formula & space group & case & functional & effective mass of electrons [mₑ] & observed \\
\hline
tetragonal ordered Ba$_{0.5}$Ca$_{0.5}$TiO$_{3}$ & P4/mmm & (001) biaxial strain, ε = +0.75% & PBEsol & 0.55 & - \\
monoclinic ordered Cd$_{1.5}$Mg$_{0.5}$SnO$_{4}$ & Pm & (100) biaxial strain, ε = -2% & PBEsol & 0.18 & - \\
hexagonal BaSnGe$_{3}$O$_{9}$ & P$\bar{6}$c2 & at a pressure of 16 GPa & PBEsol & 0.40 & - \\
cubic BaTiO$_{3}$ & Pm$\bar{3}$m & - & PBE+U & 0.69 & BaTiO3 (P4mm): electron mass 6.5 m_e \\